crystal  space group  system  method  remark  result  measured
La<sub>10</sub>Si<sub>8</sub>O<sub>3</sub>  P6/mmm, hexagonal  -  r2SCAN  -  modulus of rigidity 51 GPa; Young modulus 127 GPa  -
Ba<sub>4</sub>Al<sub>3</sub>Si<sub>5</sub>  P-6m2, hexagonal  -  r2SCAN+rVV10  -  modulus of rigidity 39 GPa; Young modulus 93 GPa  -
KNb<sub>3</sub>S<sub>6</sub>  P-6m2, hexagonal  -  r2SCAN  the magnetic order is undecided  magnetization M 0.09 μB/atom  -
HfTiPd6  P63/mmc  -  r2SCAN  -  calculated E<sub>gap</sub> 0.00 eV  -
Ta5Mo  P4/mmm  (103) surface  r2SCAN  -  vacuum work function 4.81 eV  -
thortveitite-type Zn<sub>2</sub>V<sub>2</sub>O<sub>7</sub>  -  (021) face  r2SCAN+rVV10  -  surface formation energy 0.72 J/m²  -
Bi<sub>4</sub>Te<sub>5</sub>S  R-3m, rhombohedral  -  HSE06  -  calculated smallest valence-to-conduction band separation at the same k-point 0.70 eV  -
Sr2AlNbO6  Fm-3m  -  r2SCAN+rVV10  -  K<sub>0</sub> 189 GPa  -
β-Li<sub>3</sub>PO<sub>4</sub>  -  -  HSE06  -  calculated E<sub>gap</sub> 7.99 eV  Li3PO4 (γ, Pnma): band gap = 8.0 eV (single crystal)
Rb<sub>3</sub>NbTe<sub>2</sub>Se<sub>2</sub>  Fmm2, orthorhombic  -  r2SCAN+rVV10  -  crystallographic density D<sub>x</sub> 4.07 g/cm3; E<sub>hull</sub> (compound itself excluded from the hull) 30 meV atom⁻¹; cohesive energy 3.60 eV per atom  -
TlScS<sub>2</sub>  P6<sub>3</sub>/mmc, hexagonal  -  r2SCANh  -  magnetization M 0.00 μB/atom  -
Au<sub>2</sub>Ga  Cmc2<sub>1</sub>, orthorhombic  -  r2SCAN  -  formation energy -0.14 eV per atom  -
Li2NiO3  C2/m  -  r2SCAN  -  formation energy -1.68 eV per atom  -
Sc<sub>6</sub>GeS<sub>5</sub>  C2/m, monoclinic  -  r2SCAN  -  K<sub>0</sub> 99 GPa  -
CoSi<sub>35</sub>C<sub>36</sub>  P3m1, trigonal  -  HSE06  -  calculated E<sub>gap</sub> 0.00 eV  -
stannite-type Cu<sub>2</sub>HgSnSe<sub>4</sub>  -  -  the study of doping limits (r2SCAN+rVV10, against HSE06's band edges)  -  n-type Fermi-level limit below E<sub>C</sub> -0.21 eV; p-type doping limit above the VBM 0.12 eV  -